Computed values

At the DFT (r2SCAN) level, Cs$_{3}$AlO$_{3}$ (C2/m) shows a mean atomic volume of 23 A^3/atom.